| Formula | Case | Functional | Remark | Result |
|---|---|---|---|---|
| pristine (001) facet of m-HfO2 | surface Hf atom (bonded to 5 O, and to Cl of the adsorbate; 0.9 Å below the adsorbate-free surface's top heavy atom) beside intact adsorbed Si2Cl6, adsorbed at an areal density of 0.95/nm² | PBEsol ΔSCF on r2SCAN+rVV10 geometries | its lab check passed, but had no case like this; the surface is metastable, as it has a lower form; its calibration, in a metal, may not carry over; at best metastable, as a reacted form is lower; less sure for a transition metal in a compound | core-level Hf 4f7/2 binding energy (from the vacuum level of the adsorbate-free surface, calibrated to one measured line) 21.90 eV |
| bare hexagonal La2O3(0001) | reaction La* + SiF4(g) → [1 Si in La's place, with 1 F adsorbed]* + LaF3(g) at a top La atom (originally bonded to 6 O), 1.20 nm² cell | HSE06-D3(BJ)//r2SCAN+rVV10 | not checked against measurements | reaction energy of the conversion 0.79 eV |
| amorphous Ga-Zn oxide (Ga:Zn = 5:1) | Ga atom (bonded to 4 O at 1.82 to 1.86 Å) (the 2nd highest in coupling of 3 such), defect-free, quenched sample 3 | r²SCAN | such values missed their lab check; a learned potential made the glass; the sign means little, as η is near 1 | quadrupole coupling C_Q of ⁷¹Ga 14.6 MHz; field-gradient asymmetry η 0.90 |
| amorphous indium gallium oxide with an atomic In:Ga ratio of 2:1 | O atom (bonded to 1 In and 2 Ga; to 2 In and 2 Ga without the defect; 3.47 Å from the defect) at interstitial H (charge -1; as a hydroxyl; nearest metals In at 2.4 Å, In at 2.5 Å, In at 2.5 Å, In at 2.9 Å and Ga at 3.2 Å) | LAK on r2SCAN geometries | such values missed their lab check; a learned potential made the glass; it may ionize in a larger cell; metals trap two of the electrons, and in HSE06 such forms are almost never as stable as charge +1; includes a lasting rearrangement of the glass | quadrupole coupling C_Q of ¹⁷O -4.07 MHz |
| the product complex of the gas-phase ligand exchange InF3 + BBr3 → InBrF2 + BBr2F | singlet | PBE0-D3(BJ)//ωB97X-D3(BJ) | not checked against measurements | enthalpy at 298 K relative to the separated reactants -220.3 kJ/mol |
| Se-substituted N dangling bond (two Ga and one Al back-bond) near the interface of Si3N4 grown on the polar faces of Al0.25Ga0.75N | d = 1.1 Å into Al0.25Ga0.75N, interface 2: N-polar Al0.25Ga0.75N(000-1)/Si3N4 | TASK | one site in one model; one charge is only metastable; includes a wider rearrangement of the stack; the carrier is trapped on other atoms nearby; the same calculation in HSE06 missed its lab check | transition level above valence band of Al0.25Ga0.75N (0/-1) 4.26 eV; transition level above valence band of Al0.25Ga0.75N (0/-2) 3.93 eV |
| SnF4(001) | ligand transfer F* + Ga(CH3)3 → CH3* + GaF(CH3)2, which hands CH3 to a top Sn atom (originally bonded to 6 F), 1.65 nm² cell | transition-state theory on HSE06-D3(BJ)//r2SCAN+rVV10 | r2SCAN+rVV10 missed its lab check on barriers | log10 of the rate of crossing the barrier in s⁻¹ (from the gas at 1 Torr, per free site, 150 °C) -3.1; log10 of the rate of crossing the barrier in s⁻¹ (from the gas at 1 Torr, per free site, 250 °C) -2.7; log10 of the rate of crossing the barrier in s⁻¹ (from the gas at 1 Torr, per free site, 350 °C) -2.4 |
| amorphous 4:1:1 indium-gallium-zinc oxide | O atom (bonded to 4 In; 2.78 Å from the defect) at an O vacancy holding one H (charge +1; as H on metal; the missing O was bonded to 4 In; nearest metals In at 2.1 Å, In at 2.3 Å, In at 2.5 Å, In at 2.6 Å and Ga at 3.3 Å) | HSE06 on r2SCAN geometries | such values missed their lab check; a learned potential made the glass | quadrupole coupling C_Q of ¹⁷O 2.10 MHz |